Computed values

DFT (r2SCAN) gives O1 Sc3 Zr1 in No. 221 (at the lattice parameters of Y3ZrO) a density of states N(E) averaged over approximately E_F ± 0.2 eV of 1.841 states/eV per atom.
DFT (r2SCAN) gives Cd1 Ta1 Ti2 in No. 225 an electron-phonon resistivity at 300 K of 51.6 uOhm cm.
GFN1-xTB (tight binding) predicts that Ga1 In2 N3 in No. 164 has an atomic volume of 13.1 Å3/atom.
PET-OMAD-S (machine-learned potential) predicts that Al1 Mg1 Y2 in No. 225 has an atomic volume of 24.2 Å3/atom.